crystal  space group  system  method  remark  result
CrInZn₄O₇  P6₃/mmc  -  PBE+U  -  largest atomic spin magnetic moment 3.020 Bohr magnetons
PtHfS₄  P2/m  biaxially strained by -2.4% in the (100) plane  rev-vdW-DF2  -  atomic volume 19.7 Å³ per atom
PbSe  -  nanosheet, constrained to the SnSe lattice  PW91  doubtful: a control may not isolate what it is meant to, or may not be quite as described  electron affinity χ 3.24 eV
SiGe  Imm2  -  GFN1-xTB (tight binding)  -  atomic volume 23.2 Å³ per atom
Rb₃BrI₂  P3̄m1  -  WC  -  atomic volume 46.1 Å³ per atom
ZnSiO₃  Pnma  -  revPBE+D3(BJ)  -  CBM effective mass 0.30 mₑ
ScAgP₂O₇  I4̄m2  at a pressure of 2.5 GPa  r2SCAN+D3(BJ)-ATM  -  atomic volume 10.3 Å³ per atom
B4N3P  Cm  -  DFT-r2SCAN  -  lattice parameter a 10.23 Å; b-axis length 2.714 Å; lattice parameter c 4.762 Å; theoretical density 3.290 g/cc; mean nearest-neighbour distance 1.630 Å; angle β between the conventional lattice vectors a and c 117.5 °